First-principles data

When Rh(cyclo[CH2CH2CHCHCH2CHCHCH]) adsorbed on Rh(111) is calculated with rev-vdW-DF2, the net Bader charge on the adsorbate is 0.35 e, the work function change on adsorption (one adsorbate per 1.01 nm²) is -1.34 eV and the highest harmonic wavenumber of the adsorbate is 3055 cm-1.

When the band of the bend of SiH bonded to three Si (mixed with the Si-N stretch of NH2 bonded to Si; 7 modes per cell) at the reacting site after the step N-H* + HfCl4 → N-HfCl3* + HCl on Si(100)-(2×1), with one NH2 and one H on each dimer, and every NH2 on the same side of the row (1.2 nm² cell) is calculated with DFT (PBEsol) (remark: not checked against measurements; the product may have lower forms; less sure, as it couples to atoms that were held), the infrared intensity (per cell, field normal to the surface) is 2.6 km/mol.

We ran r2SCAN+rVV10//rev-vdW-DF2 on Ti(CH$_{3}$C(CH$_{2}$)CH$_{3}$)(CH$_{3}$)Cl$_{2}$* → Ti(CH$_{3}$)Cl$_{2}$* + CH$_{3}$C(CH$_{2}$)CH$_{3}$* on the Al-terminated Al$_{3}$Ti(110) surface (remark: the same calculation in rev-vdW-DF2 missed its lab check; the saddle is mainly another motion than the bond's breaking) and found that its activation barrier from the adsorbed reactant is 0.72 eV.

We ran ωB97M-V without VV10//ωB97X-D3(BJ) on gaseous SbH2Ph (name: dihydrido(phenyl)antimony) (remark: not checked against measurements) and found that its mean static electronic polarizability is 17.0 Å³.

When the reaction Ga(hfac)2* + F* → Ga vacancy + GaF(hfac)2(g) at a top Ga atom (originally bonded to 5 F) on fivefold-coordinated site on GaF$_{3}$(01$\bar{1}$2) (2.01 nm² surface cell) is calculated with ωB97M-V//r2SCAN+rVV10 (remark: not checked against measurements; a state may be metastable), the desorption energy of the etch product is 3.97 eV.

When Mn migration by the interstitial mechanism in CuAu-I ordered InGaAs2 (P-4m2) (an ordered alloy, path: the lowest for long-range travel within one plane, charge +2) is calculated with r2SCAN meta-GGA (remark: not checked against measurements), the migration barrier is 0.73 eV, the migration volume (positive if pressure raises the barrier) is 3.1 Å³, the slope of the migration barrier with tensile biaxial strain in the (001) plane is -15 meV/%, the slope of the migration barrier with tensile strain under uniaxial stress along [100] of the tetragonal cell (minimum over orientations) is -12 meV/% and the slope of the migration barrier with tensile strain under uniaxial stress along [100] of the tetragonal cell (maximum over orientations) is -2 meV/%.

We ran RPBE//rev-vdW-DF2 on the reaction CH2OH* → HCHO* + H* on Mo(321) and found that its activation barrier from the adsorbed reactant is 0.66 eV.

When an O atom (bonded to 2 In, 1 Ga and 1 Zn; 2.85 Å from the defect) at an O vacancy holding one H (charge +1; as H on metal; the missing O was bonded to 2 Ga and 1 Zn; nearest metals Ga at 1.8 Å, Ga at 2.1 Å, Zn at 2.7 Å, In at 3.6 Å and In at 3.9 Å) in low-density amorphous InGaZnO$_{4}$ (5.24 g/cm³) is calculated with HSE06 on r2SCAN geometries (remark: such values missed their lab check; a learned potential made the glass), the quadrupole coupling C_Q of ¹⁷O is 2.39 MHz.

We ran r2SCAN-D4//ωB97X-D3(BJ) on the gas-phase dissociation nPrCOOH → CH2C(O)OH + C2H5 (parent molecule: butyric acid) (remark: not checked against measurements) and found that its bond dissociation energy at 0 K is 3.21 eV.

We ran DFT (PBEsol) on the 180° domain wall on (010) in polar orthorhombic (Pca21) Hf0.5Zr0.5O2 (with the tetragonal pattern reversed and the polar layers in register, which is locally Pbca, cations ordered in planes that alternate along c) (remark: not checked against measurements) and found that its wall energy is -24.1 mJ/m², its barrier for the whole wall to move one step (with oxygen staying in its cation tetrahedron) is 514.7 mJ/m² and its change in polarization across the wall (with oxygen staying in its cation tetrahedron) is 108.8 μC/cm².

When the gas-phase dissociative ionization e⁻ + GePhCl3 → GePhCl2 + Cl⁺ + 2 e⁻ is calculated with r2SCAN-D4//ωB97X-D3(BJ) (remark: not checked against measurements), the thermochemical threshold energy at 0 K is 16.91 eV.

We ran CCSD(T)//ωB97X-D3(BJ) on the gas-phase dissociative ionization e⁻ + Ta(O)Me3 → Ta(O)Me2 + CH3⁺ + 2 e⁻ (remark: not checked against measurements) and found that its thermochemical threshold energy at 0 K is 13.28 eV.